compound & symmetry & case & method & remark & highest-frequency Γ mode without LO–TO splitting [cm-1] \\
\hline
MgPO3 & R-3 & - & SevenNet-0 (machine-learned potential) & without LO-TO splitting & 633 \\
C3 Ge5 & R3m & in the Si$_{5}$C$_{3}$ lattice & r2SCAN & without LO-TO splitting & 1003 \\
ordered RuGa$_{0.5}$Al$_{0.5}$ & Fm-3m & - & LDA & without LO-TO splitting & 328 \\
InAl3N2P2 & P3m1 & - & PET-OMat-S (machine-learned potential) & without LO-TO splitting & 645 \\
Ag3 Cd1 Pt6 & Pm & +2.25% (010) biaxial strain & PBEsol & without LO-TO splitting & 196 \\
Ce2 N2 Se1 & P-3m1 & - & HSE06 & without LO-TO splitting & 503 \\
Hf1 O4 Sr2 & Pbam & -3% (001) biaxial strain & HSE06 & without LO-TO splitting & 677 \\
As4 Ta3 W1 & C2 & - & r2SCAN & without LO-TO splitting & 277 \\